{"compound": "amorphous InGaZnO4", "system": "In atom (bonded to 6 O; 3.67 Å from the defect) at an O vacancy (charge +2; the missing O was bonded to 3 In and 1 Zn; nearest metals In at 2.1 Å, Zn at 2.2 Å, In at 2.4 Å, In at 2.9 Å and Ga at 3.0 Å)", "method": "HSE06 on r2SCAN geometries", "remark": "such values missed their lab check, which had only other elements; a learned potential made the glass", "quadrupole coupling constant C_Q of ¹¹⁵In [MHz]": 328}